PBEsol run on N-doped Σ13 (431)[1̄11] symmetric tilt grain boundary in fcc Cu, one solute atom per 0.98 nm² (remark: only its sign in r2SCAN was checked against measurements) finished: Rice-Wang change in work of separation per solute atom, solute left in its as-cleaved position (negative if embrittling) = -0.12 eV